{"compound": "Hg5ZnSe5Te", "space_group": "Pmm2", "method": "HSE12", "calculated bandgap [eV]": 0.32}